Simulation summary

Sr2BiRuO6 (C2/m) by r2SCAN+rVV10 => magnetic moment 0.00 μB/atom
Bi3SbS6 (P21/m), (10-2) surface by r2SCAN+rVV10 => ionization potential 5.47 eV
CaSc$_{2}$O (No. 166) by DFT-r2SCAN => volume 20.2 Å³/atom
Ti6PtAu (Pm-3), (100) surface by DFT-r2SCAN (remark: on the Ti2Au side of (100), with the saddle 0.36 eV below the gas) => barrier to splitting gaseous H2 in r2SCAN 0 eV
Ti$_{3}$ON (No. 161) by DFT-r2SCAN => density 5.19 g/cm³, energy above competing phases 51 meV/atom, cohesive energy 6.28 eV/atom, states at Fermi level 0.58 per eV per atom
V3TcB4 (Imm2) by DFT-r2SCAN => density 6.67 g/cm³, energy above competing phases -3 meV/atom, cohesive energy 6.43 eV/atom, states at Fermi level 0.44 per eV per atom
Ba$_{4}$Pd$_{3}$Cu (No. 25) by r2SCAN+rVV10 => shear modulus 14 GPa, Young's modulus 37 GPa
Hf5ZrN6 (C2/m), dilute Mo solute by DFT-r2SCAN => heat of solution of Mo 0.62 eV, heat of solution of Mo at saturation 0.77 eV, change of volume by one atom of Mo -3.2 Å³
DyTiSbO6 (P312) by DFT-HSE06 (remark: 4f levels left out) => theoretical least direct gap 4.76 eV, theoretical band gap with spin-orbit coupling 4.62 eV
Ag$_{12}$Zn$_{12}$In$_{11}$RuSe$_{36}$ (No. 8) by r2SCAN+rVV10 => density 5.68 g/cm³, energy above competing phases 54 meV/atom, cohesive energy 3.21 eV/atom, states at Fermi level 0.00 per eV per atom
tellurium(IV) fluoride (No. 19), point defect V$_{F}$ by the study of a defect in DD-RSH-CAM (with r2SCAN+rVV10's lattice and size correction) => defect's acceptor level by DD-RSH-CAM, above the valence-band top 4.99 eV, defect's deepest level by DD-RSH-CAM, from the nearer band edge 3.38 eV, anion vacancy's donor level below the conduction-band bottom, by DD-RSH-CAM 3.38 eV
ScAlCO (No. 186) by DFT-HSE06 => theoretical least direct gap 3.45 eV
Li$_{2}$BaAs(101) slab (No. 59) by r2SCAN+rVV10 => surface energy 0.57 J/m2
Ag$_{8}$Al$_{8}$OS$_{15}$ (No. 5), NSP calculation by DFT-r2SCAN => density 3.92 g/cm³, cohesive energy 4.06 eV/atom
Lu$_{15}$BiZr$_{16}$O$_{56}$ (No. 5) by DFT-r2SCAN => volume 15.8 Å³/atom
In4SeS5 (Pmmn) by DFT-HSE06 => theoretical band gap 1.25 eV
Mg$_{4}$Ti$_{5}$SiO$_{16}$(010) slab (No. 8) by DFT-r2SCAN => ionization potential 7.18 eV
BiGeTe3 (R-3) by r2SCAN+D4 => density 6.41 g/cm³, energy above competing phases -35 meV/atom
Ag2SnTe3 (Imm2) by r2SCAN+rVV10 => density 6.03 g/cm³, energy above competing phases 41 meV/atom, cohesive energy 3.00 eV/atom, states at Fermi level 0.09 per eV per atom
AgPS (Pnma) by an optimally tuned hybrid (PBE-based) => tuned share of exact exchange at short range 25.8 %, spread of the Wannier function that it's tuned on 2.28 Å²
cubic perovskite potassium bismuthate by r2SCAN+rVV10 => formation energy -1.29 eV/atom
AuIrTe$_{4}$ (No. 10) by r2SCAN+rVV10 => formation energy -0.24 eV/atom
AlSbO$_{3}$ (No. 160) by DFT-r2SCAN => formation energy -2.24 eV/atom
Ni2Al3 (I4/mmm) by DFT-r2SCAN => bulk modulus 155 GPa
Pb$_{3}$TiO$_{5}$ (No. 4) by the study of doping limits (r2SCAN, against HSE06's band edges) => n-type doping limit below the conduction-band bottom 0.91 eV
Pt$_{3}$Au$_{7}$ (No. 12) by DFT-r2SCAN => formation energy 0.04 eV/atom
rock salt lead monoselenide (No. 225) by r2SCAN+rVV10 => bulk modulus 54 GPa [observed: bulk modulus = 47.7 GPa (cubic, from single-crystal elastic constants)]
Tc$_{3}$Ni$_{9}$Ga$_{3}$Al (No. 123) by DFT-r2SCAN => volume 12.0 Å³/atom
Li6Ag2Sn (R-3m) by r2SCAN+rVV10 => formation energy -0.24 eV/atom
Zn$_{3}$Al$_{2}$SeS$_{5}$(11$\bar{2}$0) slab (No. 146) by DFT-r2SCAN => surface energy 0.58 J/m2
zinc tetracyanidoborate (No. 164) by r2SCAN+rVV10 => shear modulus 8 GPa, Young's modulus 22 GPa
ReNi (No. 221) by r2SCAN, from the Fermi surface => mean plasma frequency 7.08 eV